Calculated properties

compound  space group  case  functional  result
ordered Hf0.75Ti0.25N  #221  neutral nitrogen monovacancy (next to 4 Hf and 2 Ti), 32-atom cell, from the pure elements  r2SCAN  defect formation energy 3.54 eV
rhombohedral Bi2Se3  R-3m  sheet, 1 layer  r2SCAN+D3(BJ)  E_f -0.38 eV/atom
HfS2Se2Sn  #6  free-standing 2D crystal, 1 layer  PBE+D3(BJ)  E_f -0.85 eV/atom
BaBrSb(010) surface  #43  7.7 Å film  PBEsol  avg. NN distance r_NN 2.980 Å; distance between the top and bottom atomic planes of the slab 4.958 Å; minimum nearest-neighbour distance 2.732 Å